According to r²SCAN+rVV10 with HSE06 band edges, tetragonal LaCuOS(001) with a CuAu-I-type MnPt(001) overlayer (remark: this method failed a lab check: a barrier's change between two metals on one substrate) has a barrier height ΦBn of 2.16 eV and a barrier height ΦBp of 0.69 eV.
According to r²SCAN+rVV10, orthorhombic BaPd(010) on a rhombohedral RbLaSe2(10-14) substrate has a minimum atom–atom distance between film and substrate of 3.14 Å and a dipole-induced potential shift at the interface of -0.32 eV.
At the r²SCAN+rVV10 level, trigonal SiTe2(10-10) on a monoclinic YTaO4(010) substrate shows a minimum atom–atom distance between film and substrate of 3.03 Å and a dipole-induced potential shift at the interface of -0.31 eV.
At the r²SCAN with HSE06 band edges level, a Mo contact to Si(111) shows a barrier height ΦBn of 0.46 eV and a barrier height ΦBp of 0.65 eV. Experiment gives Mo on Si a Schottky barrier for electrons of 0.68 eV (300 K, n-type, approximate) and a Schottky barrier for holes of 0.42 eV (p-type diffused guard ring, heavily doped).